DFT results

With DFT (r2SCAN), we obtain for NH4Y(SO4)2·H2O [P21/c] an energy above hull of 0.0 meV/atom, a cohesive energy of 4.43 eV/atom and a density of 2.76 g/cm³.